First-principles data

According to r2SCAN+rVV10, Ba₂AlS₄ (space group P2₁/m) has an occupation n_5p per Ba atom of 6.0, an E_F-referenced center of mass of the occupied Ba 5p partial DOS of -12.02 eV, an occupation n_3p per Al atom of 1.8, an occupation n_3p per S atom of 5.0 and an E_F-referenced center of mass of the occupied S 3p partial DOS of -1.96 eV.
At the r2SCAN+rVV10 level, K₂TlBiCl₆ (space group R3) shows a formation energy from the elements of -1.7 eV atom⁻¹.
According to r2SCAN+rVV10, C₂₄H₂₄Cl₆Sb (space group P-1) has a wavelength of the reflectance dip of 560 nm and a reflectance at the dip of 7 %.
According to r2SCAN, Fe₃NiAs₄ (space group Pm) has an occupation n_4p per As atom of 3.7 and an E_F-referenced center of mass of the occupied As 4p partial DOS of -4.61 eV.
According to HSE06, CsHgPdF₅ (space group Imma) has a calculated VBM–CBM gap of 2.7 eV.
According to r2SCAN, ZrRuRhAl (space group F-43m) has an average volume per atom of 15 Å^3/atom.
At the r2SCAN+rVV10 level, C₁₂H₈Br₂CuN₄Se₂ (space group P-1) shows a shortest C–H bond length of 1.08 Å, a shortest C–N bond length of 1.33 Å, a shortest N–Se bond length of 1.77 Å, a shortest Cu–N bond length of 1.97 Å and a shortest Cu–Br bond length of 2.42 Å.
At the r2SCAN level, YPd₄As₂ (space group P4₂/mnm) (remark: metallic, and in good metals electrons carry most of the heat) shows a ratio of bulk modulus to shear modulus of 3.82, a compressional wave velocity of 4.59 km s⁻¹, a transverse wave speed c_T of 2.02 km s⁻¹, a mean sound velocity v_m of 2.28 km s⁻¹, a Debye temp. of 264 K and a κ_ph,min of 0.72 W/m-K.